Simulation summary

| compound | symmetry | case | method | remark | result |
|---|---|---|---|---|---|
| α-aluminium oxide | R-3c, #167 | P at the O position, neutral spin-1/2 defects at 1×10²⁰ cm⁻³, direction-averaged | PBEsol (partly with r2SCAN force constants) + T-matrix and Boltzmann transport | the same calculation in r2SCAN missed its lab check; leaves out scattering by the defect's spin or reorientation | κ<sub>ph</sub> at T = 200 K 44.9 W/m·K; κ<sub>ph</sub> at T = 400 K 20.4 W/m·K; κ<sub>ph</sub> at T = 600 K 13.9 W/m·K |
| (2×1) phase of H on Si(100) with all dimers doubly occupied (one H per dimer atom) | - | ordered monolayer of the alkene C13H27N (Si-H* + R-CH=CH2 → Si-CH2CH2R*, R = 11-aminoundecyl), molecular coverage 3.38 nm⁻², 2 per periodic cell | r2SCAN+rVV10 on rev-vdW-DF2 geometries | this kind of calculation missed its lab check; such changes were mostly too negative | work function change upon coating (vacuum level shift, no band bending) -1.39 eV |